1. monoclinic YGeO (space group P2_1/m, No. 11): DFT-r2SCAN density 5.37 g/cm³, cohesive energy 5.91 eV/atom, states at Fermi level 0.212 per eV per atom
2. orthorhombic AgSbS (space group Pnma, No. 62): r²SCAN+rVV10 density 5.45 g/cm³, energy above competing phases 72 meV/atom, cohesive energy 3.12 eV/atom
3. monoclinic GaAl2P3 (space group Cc, No. 9): r²SCAN+rVV10 density 2.95 g/cm³, energy above competing phases 3 meV/atom, cohesive energy 4.19 eV/atom
4. cubic Ca6Mg2O (space group Fm-3m, No. 225): r²SCAN+rVV10 density 1.90 g/cm³, energy above competing phases 68 meV/atom, cohesive energy 2.90 eV/atom, states at Fermi level 0.87 per eV per atom